Calculated properties

Within harmonic transition-state theory on r²SCAN+rVV10//rev-vdW-DF2, the reaction hfac* + HI* → Hhfac* + I* on Ru(0001) (Hhfac: hexafluoroacetylacetone (enol), hfac: hexafluoroacetylacetonate) (remark: the same calculation in rev-vdW-DF2 missed its lab check on barriers; a lower minimum lies just before the saddle) is found to have a log10 of the forward rate constant in s⁻¹ (200 °C, per site at unit coverages) of 13.0, a log10 of the forward rate constant in s⁻¹ (300 °C, per site at unit coverages) of 13.1 and a log10 of the forward rate constant in s⁻¹ (400 °C, per site at unit coverages) of 13.1.